First-principles data

## CsCu$_{3}$Er$_{2}$S$_{5}$ [No. 63]
r2SCAN results
electron mass (along a): 0.30 m_e
electron mass (along c): 2.0 m_e
electron mass (along b): 2.6 m_e

## C$_{14}$H$_{18}$I$_{2}$N$_{2}$ [No. 14]
r²SCAN+rVV10 results
electrons per atom (filled shells, C 2p): 2.7
band centre from the valence band top (filled shells, C 2p): -5.69 eV
electrons per atom (filled shells, H 1s): 0.7
band centre from the valence band top (filled shells, H 1s): -6.10 eV
electrons per atom (filled shells, N 2p): 2.6
band centre from the valence band top (filled shells, N 2p): -6.69 eV